DFT results

A surface Al atom (bonded to 6 Ni and 4 Al, and to Cl of the adsorbate; 0.1 Å above the adsorbate-free surface's top heavy atom; one of 2 alike) beside intact adsorbed BCl3 on bare NiAl(110) (coverage 1.08 per nm²) was studied in PBEsol ΔSCF on r²SCAN+rVV10 geometries (remark: its lab check passed, but had no case like this; its calibration, in a metal, may not carry over), where its core-level Al 2p3/2 binding energy (from the Fermi level, calibrated to one measured line) equals 72.91 eV.
A surface Al atom (bonded to 9 Al, and to Ru of the adsorbate; 0.2 Å above the adsorbate-free surface's top heavy atom; one of 3 alike) beside the adsorbed product of the step Ru(dmbd)(CO)3 → Ru(dmbd)(CO)2* + CO* (dmbd = 2,3-dimethylbutadiene) on Al(111) (clean surface) (adsorption density 0.91 nm⁻²) was studied in RPBE ΔSCF on r²SCAN+rVV10 geometries (remark: its lab check passed, but had no case like this; the product may have lower forms), where its core-level Al 2p3/2 binding energy (from the Fermi level, calibrated to one measured line) equals 72.87 eV and its core-level Al 2p3/2 binding-energy shift (relative to the substrate's own line) equals 0.23 eV.
A surface Al atom (bonded to 3 N and F; 1.9 Å below the adsorbate-free surface's top heavy atom; one of 2 alike) beside reacted SiCl4 (split into Cl3Si (on F) and Cl (on Al)) on AlN(0001) with a 3:4 ratio of adsorbed F to top-layer Al (adsorption density 1.00 nm⁻²) was studied in PBEsol ΔSCF on r²SCAN+rVV10 geometries (remark: its lab check passed, but had no case like this; the slab has an unscreened polarization field; the slab's own field lowers the top's lines by roughly 0.55 eV against the substrate's; its calibration, in a metal, may not carry over; other products may be lower), where its core-level Al 2p3/2 binding energy (from the vacuum level of the adsorbate-free surface, calibrated to one measured line) equals 80.59 eV.
Within r²SCAN ΔSCF on r²SCAN+rVV10 geometries, a surface Al atom (bonded to 3 O, and to Br of the adsorbate; 0.4 Å above the adsorbate-free surface's top heavy atom; one of 3 alike) beside reacted SiBr4 (split into Br3Si (on Al and O) and Br (on Al)) on pristine (0001) facet of α-phase Al<sub>2</sub>O<sub>3</sub> (adsorption density 0.73 nm⁻²) (remark: its lab check passed, but had no case like this; its calibration, in a metal, may not carry over; other products may be lower) is found to have a core-level Al 2p3/2 binding energy (from the vacuum level of the adsorbate-free surface, calibrated to one measured line) of 79.21 eV.
A surface Al atom (bonded to 6 Ru and 4 Al, and to Si of the adsorbate; 0.1 Å above the adsorbate-free surface's top heavy atom) beside intact adsorbed SiI4 on clean RuAl(110) (adsorption density 1.00 nm⁻²) was studied in RPBE ΔSCF on r²SCAN+rVV10 geometries (remark: its lab check passed, but had no case like this; its calibration, in a metal, may not carry over; at best metastable, as a reacted form is lower), where its core-level Al 2p3/2 binding energy (from the Fermi level, calibrated to one measured line) equals 72.00 eV.
Within r²SCAN ΔSCF on r²SCAN+rVV10 geometries, an Al atom (bonded to 3 H and N) of gaseous trihydrido(trimethylamine)aluminium (AlH3(NMe3)) (isolated molecule) (remark: its lab check passed, but lacked some of these elements; its calibration, in a metal, may not carry over) is found to have a core-level Al 2p3/2 binding energy (from the vacuum level, calibrated to one measured line) of 78.48 eV.
Within PBEsol ΔSCF on r²SCAN+rVV10 geometries, an Al atom (bonded to 3 N of the surface) of reacted AlCl3 (split into Al (on N) and 3 × Cl (on Si)) on pristine (0001) facet of β-phase Si<sub>3</sub>N<sub>4</sub> (adsorption density 0.67 nm⁻²) (remark: its lab check passed, but had no case like this; the surface is metastable, as it has a lower form; its calibration, in a metal, may not carry over; other products may be lower) is found to have a core-level Al 2p3/2 binding energy (from the vacuum level of the adsorbate-free surface, calibrated to one measured line) of 80.48 eV.
Within r²SCAN ΔSCF on r²SCAN+rVV10 geometries, an Al atom (bonded to 3 N, and to O of the surface) of intact adsorbed Al(NMe2)3 on α-cristobalite SiO<sub>2</sub>(101) with 4.9 Q³ silanols/nm² (adsorption density 0.61 nm⁻²) (remark: its lab check passed, but had no case like this; its calibration, in a metal, may not carry over; at best metastable, as a reacted form is lower) is found to have a core-level Al 2p3/2 binding energy (from the vacuum level of the adsorbate-free surface, calibrated to one measured line) of 79.18 eV.